DFT results

O dangling bond (backed by one Si) near the interface of SiO2 on the polar faces of 4H-SiC, 3.3 Å into the amorphous SiO2 from interface 1, the Si face, (0001), of 4H-SiC against SiO2 by HISS (remark: one site in one model; shallow levels aren't counted) => stable charge with the Fermi level at the VBM of 4H-SiC 0.00 e, stable charge with the Fermi level at the CBM of 4H-SiC -1 e